Calculated properties

At the r2SCAN level, trigonal MoNbCN (P3m1, no. 156) (+2.4% (0001) biaxial strain, out-of-plane dimension fixed) shows a mean density of states in a window of roughly ±0.2 eV centred on E_F of 0.363 states/eV per atom.
At the WC level, trigonal TiZrHfN3 (P3m1, no. 156) (ε_biax = -1.5% in the (0001) plane) shows a mean density of states in a window of roughly ±0.2 eV centred on E_F of 0.325 states/eV per atom.
According to PBEsol, Eu3O2S (P-3m1) has a mean density of states in a window of roughly ±0.2 eV centred on E_F of 1.418 states/eV per atom, a spin polarisation of the electronic states near the Fermi level of 90.99 % and a maximum atom-resolved spin moment of 6.559 Bohr magnetons.
At the PBE level, Pb2Ru2N3F3 (Fmm2) shows a mean density of states in a window of roughly ±0.2 eV centred on E_F of 0.230 states/eV per atom.
According to TPSS, orthorhombic Zr2HfLi (Pmm2, no. 25) has a mean density of states in a window of roughly ±0.2 eV centred on E_F of 1.200 states/eV per atom.
At the PBEsol level, tetragonal BiCu2Au2Sb (I4mm, no. 107) shows a mean density of states in a window of roughly ±0.2 eV centred on E_F of 0.411 states/eV per atom, an isotropically averaged Drude plasma energy of 6.919 eV, an ω_p (basal plane) of 7.232 eV, an intraband plasma energy for polarisation parallel to the c axis of 6.246 eV, a mean ρ_0 × λ over crystal directions of 9.894 10⁻¹⁶ Ω m² and an in-plane ρλ product of 9.519 10⁻¹⁶ Ω m².
At the TPSS level, hexagonal WZrHfC (P-6m2, no. 187) shows a mean density of states in a window of roughly ±0.2 eV centred on E_F of 0.888 states/eV per atom.
At the PBEsol level, tetragonal Pt2Si (I4/mmm, no. 139) (+3.6% [100] uniaxial strain) shows a mean density of states in a window of roughly ±0.2 eV centred on E_F of 0.274 states/eV per atom, an average v_F of 9.593 10⁵ m/s, an elastic strain energy of 9.522 meV atom⁻¹ and a uniaxial stress σ (positive in tension) of 5.767 GPa.
At the WC level, cubic Cd2PtLi (Fm-3m, no. 225) shows a mean density of states in a window of roughly ±0.2 eV centred on E_F of 0.316 states/eV per atom and an average v_F of 10.55 10⁵ m/s.
At the PBEsol level, Ti4C3 (R-3m) (on the lattice of Al4C3) shows a mean density of states in a window of roughly ±0.2 eV centred on E_F of 0.693 states/eV per atom.
According to PBE, B2 AlRu (Pm-3m, no. 221) (ε_biax = -0.5% in the (111) plane) has a mean density of states in a window of roughly ±0.2 eV centred on E_F of 0.783 states/eV per atom, an average v_F of 5.606 10⁵ m/s, an elastic strain energy of 0.807 meV atom⁻¹ and a mean in-plane stress σ_∥ (positive = tensile) of -2.105 GPa.
At the LAK level, D022 Al3Hf (I4/mmm, no. 139) shows a mean density of states in a window of roughly ±0.2 eV centred on E_F of 0.290 states/eV per atom and an average v_F of 7.185 10⁵ m/s.
According to PBE+D3(BJ), trigonal Sn2VS3Se3 (P3m1, no. 156) (-3.6% [1-100] uniaxial strain) has a mean density of states in a window of roughly ±0.2 eV centred on E_F of 0.211 states/eV per atom, a spin polarisation of the electronic states near the Fermi level of 69.88 %, a maximum atom-resolved spin moment of 1.219 Bohr magnetons, an elastic strain energy of 9.419 meV atom⁻¹ and a uniaxial stress σ (positive in tension) of -3.802 GPa.
According to LAK, SnTiO2Te (Pmm2) (at 5 GPa) has a mean density of states in a window of roughly ±0.2 eV centred on E_F of 0.070 states/eV per atom.
According to WC, AuBiSeTe (P3m1) (at 2 GPa) has a mean density of states in a window of roughly ±0.2 eV centred on E_F of 0.356 states/eV per atom and an average v_F of 3.138 10⁵ m/s.
According to PBE, rhombohedral SnPbMg2Li4 (R-3m, no. 166) (+3% [0001] uniaxial strain) has a mean density of states in a window of roughly ±0.2 eV centred on E_F of 0.240 states/eV per atom, an elastic strain energy of 4.171 meV atom⁻¹ and a uniaxial stress σ (positive in tension) of 2.331 GPa.
At the PBE level, orthorhombic NiPtCo3Fe5 (Amm2, no. 38) (ε_biax = +2% in the (001) plane) shows a mean density of states in a window of roughly ±0.2 eV centred on E_F of 0.937 states/eV per atom, a spin polarisation of the electronic states near the Fermi level of -56.71 % and a maximum atom-resolved spin moment of 2.770 Bohr magnetons.
At the LDA level, monoclinic ordered Ta0.4Nb0.6N (C2/m, no. 12) shows a mean density of states in a window of roughly ±0.2 eV centred on E_F of 0.365 states/eV per atom.
According to PW91, AuIn2Sn2 (Aea2) (+4.5% biaxial strain in the (001) plane) has a mean density of states in a window of roughly ±0.2 eV centred on E_F of 0.384 states/eV per atom.
According to LDA, Bi2Te3-type In2Te3 has a mean density of states in a window of roughly ±0.2 eV centred on E_F of 0.320 states/eV per atom.
According to PBEsol, orthorhombic W2TaN3 (Amm2, no. 38) has a mean density of states in a window of roughly ±0.2 eV centred on E_F of 0.442 states/eV per atom.
At the LDA level, tetragonal TaHfC2 (P4/mmm, no. 123) shows a mean density of states in a window of roughly ±0.2 eV centred on E_F of 0.266 states/eV per atom.
At the PBEsol level, monoclinic Ti2FeS2Se2 (C2/m, no. 12) (pressurized to 5 GPa) shows a mean density of states in a window of roughly ±0.2 eV centred on E_F of 0.506 states/eV per atom.
At the PBEsol level, tetragonal FeMnGe4 (I422, no. 97) (+2% (100) biaxial strain, out-of-plane dimension fixed) shows a mean density of states in a window of roughly ±0.2 eV centred on E_F of 0.573 states/eV per atom, a spin polarisation of the electronic states near the Fermi level of -26.99 %, a maximum atom-resolved spin moment of 1.485 Bohr magnetons, an elastic strain energy of 11.94 meV atom⁻¹ and a mean in-plane stress σ_∥ (positive = tensile) of 6.623 GPa.